DFT results

HSE06 on r2SCAN geometries predicts that an ordered alloy with Sn on 1 of 16 Ge sites in Ge (Fd-3m) (neutral Ge15Sn cell of symmetry F-43m, in shear on (111) along [11-2], other stresses relaxed) (remark: on a coarse k-mesh that may miss the band edges) has an E$_{LUMO}$ − E$_{HOMO}$ at the r²SCAN σ$_{max}$ (0 in case of carrier doping by the impurity) of 0.00 eV.
HSE06 on r2SCAN geometries predicts that ZnSe (F$\bar{4}$3m) (under uniaxial tension along [111], all other stress components relaxed) (remark: on a coarse k-mesh that may miss the band edges) has a band gap at the r2SCAN maximum stress of 1.57 eV.
HSE06 on r2SCAN geometries gives ZrO$_2$ (P2$_1$/c) (baddeleyite structure, a < b < c, β = 99°, (110)[001] shear, all other stress components relaxed) (remark: on a coarse k-mesh that may miss the band edges) a band gap at the r2SCAN maximum stress of 5.27 eV.
r²SCAN predicts that decohesion between adjacent (100) planes in TaKO$_3$ (Pm$\bar{3}$m) (cubic perovskite, cut between planes 2.00 Å apart, K–O-terminated on one side and Ta–O-terminated on the other) (remark: on a k-mesh that may miss the band edges) has a calculated bandgap at a rigid opening displacement of 1.4 Å of 0.00 eV, a calculated bandgap at a rigid opening displacement of 1.9 Å of 0.00 eV, a calculated bandgap at a rigid opening displacement of 2.6 Å of 0.00 eV and a calculated bandgap at a rigid opening displacement of 3.6 Å of 0.00 eV.
HSE06 on r2SCAN geometries gives an ordered alloy with B substituting for 1 of 8 Ga atoms in GaN (P6$_3$mc) (B4 parent lattice, cell formula Ga$_7$BN$_8$, cell symmetry P3m1, total charge 0, tensile axis [0001], uniaxial stress conditions) (remark: on a coarse k-mesh that may miss the band edges) an E$_{LUMO}$ − E$_{HOMO}$ at the r²SCAN σ$_{max}$ (0 in case of carrier doping by the impurity) of 2.61 eV.
r²SCAN gives ZnTe (F$\bar{4}$3m) (under (111)[1$\bar{1}$0] shear, all other stress components relaxed) (remark: on a coarse k-mesh that may miss the band edges) a band gap at the r2SCAN maximum stress of 0.19 eV.
r²SCAN gives GaSb (F$\bar{4}$3m) (constant hydrostatic P = 8 GPa, tension ∥ [111], other σ$_{ij}$ relaxed, σ and ε referenced to the state under P alone) (remark: on a k-mesh that may miss the band edges) a calculated band gap at 12.5% tensile strain of 0.00 eV, a calculated band gap at 15% tensile strain of 0.00 eV, a calculated band gap at 17.5% tensile strain of 0.00 eV, a calculated band gap at 20% tensile strain of 0.00 eV, a calculated band gap at 22.5% tensile strain of 0.00 eV and a calculated band gap at 25% tensile strain of 0.00 eV.
r²SCAN gives (10$\bar{1}$0) cleavage through a layer of interstitial H in Si$_3$N$_4$ (P6$_3$/m) (β-Si$_3$N$_4$ type, H coverage of the cleavage plane 9.06 atoms/nm² (2 per primitive 1×1 cell), neutral supercell, cleavage between atomic layers 1.24 Å apart, Si termination on both faces) (remark: the guest affects this cut only indirectly; on a k-mesh that may miss the band edges) a calculated bandgap at a rigid opening displacement of 0.25 Å of 4.34 eV, a calculated bandgap at a rigid opening displacement of 0.45 Å of 3.72 eV, a calculated bandgap at a rigid opening displacement of 0.65 Å of 2.55 eV, a calculated bandgap at a rigid opening displacement of 0.9 Å of 1.30 eV, a calculated bandgap at a rigid opening displacement of 1.4 Å of 0.00 eV and a calculated bandgap at a rigid opening displacement of 2.2 Å of 0.00 eV.
HSE06 on r2SCAN geometries predicts that an ordered alloy with B substituting for 1 of 8 In atoms in InP (F$\bar{4}$3m) (F$\bar{4}$3m In$_7$BP$_8$ cell, zero net charge, [111] tensile loading, transverse and shear stresses relaxed) (remark: the structure may change to another form before the highest stress; on a coarse k-mesh that may miss the band edges) has an E$_{LUMO}$ − E$_{HOMO}$ at the r²SCAN σ$_{max}$ (0 in case of carrier doping by the impurity) of 0.00 eV.